Calculated properties

- C (space group Fd-3m), Cl on C's site, charge -2, spin 1/2, about Cs symmetry, nucleus: Cl with 3 C at 1.73 to 2.06 Å, part of the defect, 2.06 Å from the atom with the most spin: r2SCAN on HSE06 geometries quadrupolar coupling constant CQ of chlorine-35 -64.0 MHz, Voronoi spin population of the atom 0.187 electrons
- 4H-SiC (space group P6_3mc, No. 186), defect pair of the silicon vacancy and a chlorine atom occupying a carbon lattice site (VSi–ClC), 4H polytype, charge +1, spin 1, on the hexagonal site of Si and the quasi-cubic site of C, about Cs symmetry, nucleus: Cl with 3 Si at 2.26 to 2.29 Å, part of the defect, 3.05 Å from the atom with the most spin: PBEsol on HSE06 geometries quadrupolar coupling constant CQ of chlorine-35 20.2 MHz, Voronoi spin population of the atom 0.027 electrons
- α-Al2O3, defect pair of the aluminum vacancy and a chlorine atom occupying an oxygen lattice site (VAl–ClO), charge -1, spin 1/2, about C1 symmetry, nucleus: Cl with 3 Al at 2.18 to 2.37 Å, part of the defect, 2.63 Å from the atom with the most spin: r2SCAN on HSE06 geometries quadrupolar coupling constant CQ of chlorine-35 15.3 MHz, Voronoi spin population of the atom 0.073 electrons
- AlN, chlorine atom occupying a nitrogen lattice site (ClN), charge +1, spin 1/2, about Cs symmetry, nucleus: Cl with 4 Al at 2.28 to 2.46 Å, part of the defect, 2.46 Å from the atom with the most spin: r2SCAN on HSE06 geometries quadrupolar coupling constant CQ of chlorine-35 4.97 MHz, Voronoi spin population of the atom 0.001 electrons
- monoclinic ZrO2 (space group P2_1/c, No. 14), chlorine atom occupying an oxygen lattice site (ClO), charge +2, spin 1/2, on the O site with 3 Zr at a mean 2.09 Å, about C1 symmetry, nucleus: Cl with 2 O at 2.40 to 2.60 Å and 4 Zr at 2.45 to 2.95 Å, part of the defect, 2.4 Å from the atom with the most spin: r2SCAN on HSE06 geometries (remark: this charge is never the stable one) quadrupolar coupling constant CQ of chlorine-35 -18.6 MHz, Voronoi spin population of the atom 0.167 electrons